With r2SCAN molecular dynamics, we obtain for the recoil ejection of F from the surface of F-modified H-Si(111) (originally one H on each top Si, 7.8 F/nm² in place of H) (outermost F atom with 1 F-Si bond to the surface, 6.778 eV recoil along the outward surface normal, 1.15 nm² cell, 0 K, single trajectory) a height gained by the fluorine atom after 6.83 fs of 0.53 Å, a height gained by the fluorine atom after 15.28 fs of 1.06 Å, a height gained by the fluorine atom after 24.37 fs of 1.50 Å, a height gained by the fluorine atom after 38.71 fs of 2.03 Å and a height gained by the fluorine atom after 57.13 fs of 2.56 Å.